With PBEsol, we obtain for the RuO2(110)-supported Al_3 cluster (bare support) (remark: the slab's magnetism may be an artefact; the same calculation in r2SCAN+rVV10 missed its lab check; reactions weren't searched for, so a lower one may exist) an energy of a form that breaks surface bonds, relative to the lowest intact form of -2.79 eV. With r2SCAN+rVV10, we obtain for the InP(110)-supported Cu_5 cluster (bare support) (remark: this method missed its lab check; reactions weren't searched for, so a lower one may exist) an energy of a form that breaks surface bonds, relative to the lowest intact form of -1.81 eV. Calculations on Nb_2 on clean rutile TiO2(110) with r2SCAN+rVV10 (remark: depends on the slab's thickness; this method missed its lab check; reactions weren't searched for, so a lower one may exist) yield an energy of a form that breaks surface bonds, relative to the lowest intact form of -1.70 eV. With r2SCAN+rVV10, we obtain for Mn_5 cluster on TiN(111) with F at 100% of the next-layer N sites (remark: an idealized termination; this method missed its lab check; reactions weren't searched for, so a lower one may exist) an energy of a form that breaks surface bonds, relative to the lowest intact form of -0.74 eV.